Relaxed structures from a DFT study of the aqueous cleavage of the Ta-O bond of TaO(OH)2-OTaO(OH)2 (a cluster model of Ta2O5) by OH⁻; 3 further explicit waters, hydrolysis

They can include metastable forms and fragments. Learned potentials proposed many of the starting structures.

The products' complex (11 H, 11 O and 2 Ta atoms, charge -1, singlet), relaxed in B3LYP-D4 in a continuum of water:
24
pbc="F F F"
O -0.821 -1.229 -1.489
Ta 1.202 -1.875 -0.662
O 0.226 -1.661 1.037
O 0.483 -3.735 -0.563
O 2.977 -2.432 -0.071
Ta -1.327 1.969 0.787
O 0.591 2.319 0.222
O -2.612 2.532 2.206
O -2.062 0.719 -0.268
O -1.815 3.622 -0.174
O -0.451 0.768 2.121
O 1.64 0.001 -0.645
O 1.534 -2.158 -2.588
H 0.028 -0.773 1.416
H -0.041 -4.016 0.2
H -2.652 1.976 2.998
H -1.299 -0.482 -1.003
H -1.505 4.5 0.092
H -0.826 -0.982 -2.426
H 3.655 -1.763 0.103
H 0.18 1.104 2.774
H 0.702 3.011 -0.447
H 0.902 -2.283 -3.309
H 1.288 0.867 -0.314

The reactants' complex (11 H, 11 O and 2 Ta atoms, charge -1, singlet), relaxed in B3LYP-D4 in a continuum of water:
24
pbc="F F F"
O -1.605 -2.377 2.412
Ta -1.236 -0.571 1.643
O -3.063 -0.343 0.871
O -1.481 0.395 3.122
O -0.502 0.834 0.392
Ta 0.589 1.488 -1.005
O 2.047 -0.059 -0.185
O -0.612 2.798 -1.79
O -0.086 -0.129 -2.062
O 1.578 2.748 0.175
O -1.042 -1.896 -0.393
O 1.982 1.701 -2.383
O 0.782 -1.047 1.789
H -3.255 -0.775 0.026
H 0.997 -1.943 2.081
H -1.464 3.022 -1.386
H 0.385 -0.379 -2.869
H 1.402 2.746 1.127
H 1.626 -0.51 0.637
H -0.42 -2.633 -0.306
H -0.658 -1.3 -1.109
H 2.895 0.313 0.101
H -1.488 -3.171 1.87
H 2.627 1.088 -2.759
